First-principles data

DFT (r2SCAN) predicts that the Σ11 (113)[1-10] symmetric tilt grain boundary in bcc Fe (remark: not checked against measurements; r2SCAN probably overstates its magnetism) has a separation work of 3.80 J m-2.

DFT (r2SCAN) predicts that Al on Ga's site with added H near the interface of amorphous SiO2 on amorphous InGaZnO4 (2.6 Å into the amorphous InGaZnO4 from interface 1) (remark: one site in one model; not checked against measurements) has a H binding energy relative to interstitial H 6.0 Å into a-InGaZnO₄, positive if bound, EF at the VBM of a-InGaZnO₄ of 0.17 eV, an energy to release H to an interstitial site 6.0 Å into amorphous InGaZnO₄, Fermi level at mid-gap of amorphous InGaZnO₄ of 0.17 eV and a hydrogen binding energy with respect to interstitial H 6.0 Å into amorphous InGaZnO₄ (positive = bound), Fermi level at the conduction-band minimum of amorphous InGaZnO₄ of 0.17 eV.

HSE06-D3(BJ) on r2SCAN+rVV10 geometries gives a 4-layer stack of InSe in AbbA BccB CaaC AbbA stacking (stacking listed bottom to top, anions in uppercase) (remark: not checked against measurements; rough at this method's coarser settings) a potential step (top vacuum minus bottom vacuum) of 2.0 mV and an out-of-plane 2D polarization (positive upward) of 0.018 pC/m.

HISS predicts that H_i near the a-HfO₂/a-InGaZnO₄ interface (1.0 Å deep in the amorphous InGaZnO₄ measured from interface #2, number of bonds: 1 to O for charge +1 e, 1 to Hf and 1 to In for charge -1 e) (remark: one site in one model; shallow levels aren't counted) has a stable defect charge from VBM to CBM of amorphous InGaZnO₄ of 1 e.

DFT (r2SCAN) gives an O atom (bonded to 1 In, 1 Ga and 1 Zn; 2.84 Å from the defect) at an O vacancy holding one H (charge -1; as H on metal; the missing O was bonded to 2 In, 1 Ga and 1 Zn; nearest metals In at 1.6 Å, In at 2.0 Å, Zn at 2.2 Å, Ga at 3.3 Å and Ga at 3.4 Å) in a-InGaZnO₄ (remark: such values missed their lab check; a learned potential made the glass; metals trap two of the electrons, and in HSE06 such forms are almost never as stable as charge +1) a nuclear quadrupole coupling constant C_Q of ¹⁷O of 4.06 MHz and an electric field gradient asymmetry parameter of 0.28.

CCSD(T)//ωB97X-D3(BJ) predicts that the gas-phase dissociation tBuF → tBu + F (parent molecule: tert-butyl fluoride) (remark: not checked against measurements) has a bond cleavage energy at 0 K of 4.98 eV.

HSE06 on r2SCAN+rVV10 geometries gives antipolar orthorhombic (Pbca) ZrO2 with Y on 6.25% of the cation sites and compensating vacancies on 1.56% of the O sites, with the dopants filling adjacent cation planes in turn, normal to the polar phase's c axis (Zr₃₀Y₂O₆₃ supercell, cell shape and volume relaxed to zero stress) (remark: not checked against measurements) a calculated VBM–CBM gap (counting any defect levels) of 4.92 eV.

PBE0-D3(BJ)//ωB97X-D3(BJ) predicts that the gas-phase dissociative ionization e⁻ + HtBu-amd → CH3C(NH)NC(CH3)3⁺ (rearranged) + tBu + 2 e⁻ (parent molecule: N,N'-di-tert-butylacetamidine) has a thermochemical threshold Eth(0 K) of 8.39 eV.